PBEsol ΔSCF on r²SCAN+rVV10 geometries run on clean Mo(110) surface, C atom (in C4H11NSi; bonded to 2 H, N and C, and to Mo of the surface) of reacted SiH3(NEt2) (split into C4H11NSi (on Mo) and 2 × H (on Mo)), coverage 0.89 per nm² (remark: not checked against measurements; other products may be lower) finished: core-level C 1s binding-energy shift (relative to C bonded to 2 H, N and C in gaseous SiH3(NEt2), after adding the adsorbate-free surface's work function) = -0.64 eV
PBEsol ΔSCF on r²SCAN+rVV10 geometries run on pristine (-111) facet of m-ZrO2, C atom (in C3H7O; bonded to H, O and 2 C) of reacted Ti(OiPr)4 (split into C9H21O3Ti (on O and Zr) and C3H7O (on Zr)), coverage 0.56 per nm² (remark: not checked against measurements; other products may be lower) finished: core-level C 1s binding-energy shift (relative to C bonded to H, O and 2 C in gaseous Ti(OiPr)4) = -0.65 eV
HSE06 ΔSCF on r²SCAN+rVV10 geometries run on hydrogen-passivated Si0.5Ge0.5(100)-2×1 surface (one H on each dimer atom), C atom (in C4H10AlO; bonded to 3 H and Al) of the adsorbed product of the step Si-H* + AlMe2(OiPr) → Si-AlMe(OiPr)* + CH4, coverage 0.82 per nm² (remark: not checked against measurements; one random arrangement of the alloy; the product may have lower forms) finished: ΔEB(C 1s) relative to gaseous Me2AlOiPr (reference C bound to 3 H and Al) = -1.28 eV
PBEsol ΔSCF on r²SCAN+rVV10 geometries run on β-Ga2O3 (010) surface without adsorbates, C atom (bonded to H and 2 C; one of 3 alike) of intact adsorbed pyridine, coverage 0.73 per nm² (remark: not checked against measurements; the surface is metastable, as it has a lower form) finished: C 1s XPS binding-energy shift relative to C bonded to H and 2 C in pyridine vapour, averaged over 3 such atoms = 0.63 eV
CCSD(T) with a fixed core hole on r²SCAN+rVV10 geometries run on gaseous 2-butyne, C atom (bonded to 2 C; one of 2 alike), isolated molecule finished: shift in C 1s core ionisation energy relative to carbon attached to 4 H in CH4 gas = -0.66 eV
PBEsol ΔSCF on r²SCAN+rVV10 geometries run on hydroxylated α-Al2O3(0001), with 15.3 bridging OH per nm², C atom (in C4H10AlO2; bonded to H, O and 2 C) of the adsorbed product of the step O-AlMe(OiPr)* + H2O2 → O-Al(OMe)(OiPr)* + H2O (earlier: AlMe2(OiPr) monomer binds at O-H and loses Me as CH4), coverage 0.73 per nm² (remark: not checked against measurements; the product may have lower forms) finished: ΔBE(C 1s) vs. C bonded to H, O and 2 C in AlMe2(OiPr)(g) = -1.80 eV
r²SCAN ΔSCF on r²SCAN+rVV10 geometries run on clean W(110) surface, C atom (bonded to H and 2 C, and to W of the surface; C-C 1.48 to 1.49 Å, C-surface W 2.22 Å) of intact adsorbed Mo(C6H6)2, coverage 0.88 per nm² (remark: not checked against measurements; partly dissociated, with a bond stretched by over 18%) finished: core-level C 1s binding-energy shift (relative to C bonded to H, 2 C and Mo in gaseous Mo(C6H6)2, after adding the adsorbate-free surface's work function) = -1.43 eV, initial-state part of the C 1s shift (relative to C bonded to H, 2 C and Mo in gaseous Mo(C6H6)2, after adding the adsorbate-free surface's work function) = 0.94 eV, final-state (screening) part of the C 1s shift (relative to C bonded to H, 2 C and Mo in gaseous Mo(C6H6)2, after adding the adsorbate-free surface's work function) = -2.37 eV
r²SCAN ΔSCF on r²SCAN+rVV10 geometries run on α-cristobalite SiO2(101) slab with single (Q3) silanols at a coverage of 4.9 nm⁻², C atom (in C7H15N2, which has no bond to the surface; bonded to 3 H and C; one of 2 alike) of reacted N,N'-dimethyl-2,4-pentanediimine (enamine) (turned into C7H15N2 (with H from the slab, with no bond to the surface)), coverage 0.61 per nm² (remark: not checked against measurements; other products may be lower) finished: core-level C 1s binding-energy shift (relative to C bonded to 3 H and C in gaseous Hnacnac, a mean over 2 such atoms) = 0.69 eV, initial-state part of the C 1s shift (relative to C bonded to 3 H and C in gaseous Hnacnac, a mean over 2 such atoms) = 1.26 eV, final-state (screening) part of the C 1s shift (relative to C bonded to 3 H and C in gaseous Hnacnac, a mean over 2 such atoms) = -0.57 eV
PBEsol ΔSCF on r²SCAN+rVV10 geometries run on clean Co(0001) surface, C atom (in CF; bonded to F, and to 3 Co of the surface) of reacted CF2 (split into CF (on Co) and F (on Co)), coverage 1.19 per nm² (remark: not checked against measurements; other products may be lower) finished: C 1s BE shift from C with 2 bonded F neighbors in CF2 vapor (WF of the adsorbate-free surface added) = -7.86 eV
PBEsol ΔSCF on r²SCAN geometries run on zinc-blende InP, pair made of C at the P position and antisite P on the In sublattice, charge +1, atom: C with 1 P at 1.78 Å and 3 In at 2.36 Å, part of the defect (remark: such values missed their lab check; one k-point can split like atoms by about 0.3 eV) finished: C 1s XPS chemical shift vs. C on the P site (q = -1) = 1.22 eV
r²SCAN ΔSCF on r²SCAN+rVV10 geometries run on bare Ru(0001), C atom (bonded to 3 H and N; one of 4 alike) of intact adsorbed SiMe2(NMe2)2, coverage 0.99 per nm² (remark: not checked against measurements) finished: vacuum-referenced C 1s binding-energy shift (work function of the adsorbate-free surface added) vs. gas-phase SiMe2(NMe2)2 (C bonded to 3 H and N) = -0.21 eV
HSE06 ΔSCF on r²SCAN+rVV10 geometries run on hydroxylated w-ZnO(0001) with a bridging OH coverage of 5.6 nm⁻², C atom (in C6H16NSi; bonded to H, N and 2 C; one of 2 alike) of reacted SiH3(NiPr2) (split into C6H16NSi (on O) and H (on Zn)), coverage 0.92 per nm² (remark: not checked against measurements; the slab has an unscreened polarization field; other products may be lower) finished: core-level C 1s binding-energy shift (relative to C bonded to H, N and 2 C in gaseous SiH3(NiPr2)) = -1.94 eV
HSE06 ΔSCF on r²SCAN+rVV10 geometries run on hydroxylated anatase TiO2(001), with 4.7 terminal OH per nm², C atom (in C11H18OTi; bonded to 3 C and Ti; one of 5 alike) of the adsorbed product of the step O-H* + O-Ti(C5Me5)(OMe)2* → (O)2Ti(C5Me5)(OMe)* + MeOH (earlier: Ti(C5Me5)(OMe)3 binds at O-H and loses OMe as MeOH), coverage 0.78 per nm² (remark: not checked against measurements; the real surface's full reconstruction is left out; the product may have lower forms) finished: core-level C 1s binding-energy shift (relative to C bonded to 3 C and Ti in gaseous Ti(C5Me5)(OMe)3) = 0.33 eV
PBEsol ΔSCF on r²SCAN+rVV10 geometries run on bare, unpassivated (111) Cu2O, C atom (bonded to 3 H and Si; one of 3 alike) of intact adsorbed SiMe3Cl, coverage 0.81 per nm² (remark: not checked against measurements; another termination may be more stable; the surface is metastable, as it has a lower form; includes a rearrangement of the slab; at best metastable, as a reacted form is lower) finished: core-level shift (CLS) of C 1s relative to the C atom with 3 H and one Si as nearest neighbors in the free Me3SiCl molecule = -0.42 eV
r²SCAN ΔSCF on r²SCAN+rVV10 geometries run on Ir(111), with a quarter layer of O in fcc hollows (2×2), C atom (bonded to H and 2 C; one of 2 alike) of intact adsorbed (1,3-cyclohexadiene)(methylcyclopentadienyl)iridium, coverage 0.98 per nm² (remark: not checked against measurements; partly dissociated, with a bond stretched by over 18%; a bond of the surface opens) finished: core-level C 1s binding-energy shift (relative to C bonded to H, 2 C and Ir in gaseous Ir(MeCp)(chd), C-C 1.42 to 1.43 Å, C-Ir 2.27 Å, after adding the adsorbate-free surface's work function) = -1.22 eV, initial-state part of the C 1s shift (relative to C bonded to H, 2 C and Ir in gaseous Ir(MeCp)(chd), C-C 1.42 to 1.43 Å, C-Ir 2.27 Å, after adding the adsorbate-free surface's work function) = 1.02 eV, final-state (screening) part of the C 1s shift (relative to C bonded to H, 2 C and Ir in gaseous Ir(MeCp)(chd), C-C 1.42 to 1.43 Å, C-Ir 2.27 Å, after adding the adsorbate-free surface's work function) = -2.24 eV
PBEsol ΔSCF on r²SCAN+rVV10 geometries run on bare AlN(10-10), C atom (in C4H10Al; bonded to 2 H, C and Al, and to Al of the surface) of reacted AlEt3 (split into C4H10Al (on Al and N) and C2H5 (on Al)), coverage 1.08 per nm² (remark: not checked against measurements; other products may be lower) finished: ΔEB(C 1s) with C bonded to 2 H, C and Al in gas-phase AlEt3 as zero = -0.19 eV